First-principles data

r²SCAN predicts that Tl2RhLa in #63 has a density ρ of 11.07 g/cc, a cohesive energy (E_coh) of 3.89 eV atom⁻¹ and a DOS(EF) of 0.45 per eV per atom.